DFT results

At the rev-vdW-DF2 level, a nanosheet of MoWS3Se (Pm) (thickness of 2 layers) (remark: doubtful) shows a me* of 0.47 m0.